Calculated properties

* D022-Ga3Ti, (101) single crystal, transport along [010], fully diffuse surface scattering (p = 0): r2SCAN + a Boltzmann size-effect model (remark: not checked against measurements; its bulk resistivity comes from a calculation that missed its lab check) ρ(295 K) of a square wire, w = h = 5 nm 45.3 micro-ohm cm, ρ(295 K) of a square wire, w = h = 10 nm 28.0 micro-ohm cm, ρ(295 K) of a square wire, w = h = 20 nm 19.3 micro-ohm cm
* AuCd-type IrMo, single-crystalline, (010) top surface, in-plane current with I ⟂ [100], specularity parameter p = 0 at all surfaces: r2SCAN + a Boltzmann size-effect model (remark: not checked against measurements; its bulk resistivity comes from a calculation that missed its lab check; the phonons aren't converged) ρ(295 K) of a square wire, w = h = 5 nm 28.8 micro-ohm cm, ρ(295 K) of a square wire, w = h = 10 nm 19.6 micro-ohm cm, ρ(295 K) of a square wire, w = h = 20 nm 15.2 micro-ohm cm
* MnP-type RhSi, single-crystalline, (100) top surface, in-plane current with I ⟂ [010], specularity parameter p = 0 at all surfaces: r2SCAN + a Boltzmann size-effect model (remark: not checked against measurements; its bulk resistivity comes from a calculation that missed its lab check) ρ(295 K) of a square wire, w = h = 5 nm 119 micro-ohm cm, ρ(295 K) of a square wire, w = h = 10 nm 93.1 micro-ohm cm, ρ(295 K) of a square wire, w = h = 20 nm 80.4 micro-ohm cm
* ZrGa2-type TiAl2, top surface (011), transport within that plane at right angles to [100], monocrystalline, completely diffuse boundary scattering, cell chosen with a < b: r2SCAN + a Boltzmann size-effect model (remark: not checked against measurements; its bulk resistivity comes from a calculation that missed its lab check) ρ(295 K) of a square wire, w = h = 5 nm 66.0 micro-ohm cm, ρ(295 K) of a square wire, w = h = 10 nm 41.2 micro-ohm cm, ρ(295 K) of a square wire, w = h = 20 nm 28.7 micro-ohm cm
* Ni2In3 [P-3m1], (10-10) top surface, current in that plane and perpendicular to [-12-10], single crystal with fully diffuse surfaces: r2SCAN + a Boltzmann size-effect model (remark: not checked against measurements; its bulk resistivity comes from a calculation that missed its lab check) ρ(295 K) of a square wire, w = h = 5 nm 31.9 micro-ohm cm, ρ(295 K) of a square wire, w = h = 10 nm 22.0 micro-ohm cm, ρ(295 K) of a square wire, w = h = 20 nm 16.2 micro-ohm cm
* D022 Ni3Ta, (110) single crystal, transport along [1-11], fully diffuse surface scattering (p = 0): r2SCAN + a Boltzmann size-effect model (remark: not checked against measurements; its bulk resistivity comes from a calculation that missed its lab check) ρ(295 K) of a square wire, w = h = 5 nm 37.8 micro-ohm cm, ρ(295 K) of a square wire, w = h = 10 nm 24.3 micro-ohm cm, ρ(295 K) of a square wire, w = h = 20 nm 17.3 micro-ohm cm
* orthorhombic PdSi, (110) single crystal, transport along [001], fully diffuse surface scattering (p = 0): r2SCAN + a Boltzmann size-effect model (remark: not checked against measurements; its bulk resistivity comes from a calculation that missed its lab check) ρ(295 K) of a square wire, w = h = 5 nm 36.0 micro-ohm cm, ρ(295 K) of a square wire, w = h = 10 nm 27.0 micro-ohm cm, ρ(295 K) of a square wire, w = h = 20 nm 21.9 micro-ohm cm
* Ru2Al3 [I4/mmm], (100) top surface, current along [010], single crystal with fully diffuse surfaces: r2SCAN + a Boltzmann size-effect model (remark: not checked against measurements; its bulk resistivity comes from a calculation that missed its lab check) ρ(295 K) of a square wire, w = h = 5 nm 20.6 micro-ohm cm, ρ(295 K) of a square wire, w = h = 10 nm 13.6 micro-ohm cm, ρ(295 K) of a square wire, w = h = 20 nm 9.91 micro-ohm cm